Simulation summary

With PBEsol, we obtain for monolayer CuLaP₂Se₆ in the CuInP₂S₆ structure (in a form that is antipolar, with alternate rows of cells reversed, on the polar form's lattice) (remark: not checked against measurements) an energy relative to the polar form of -259.00 meV per 10-atom cell.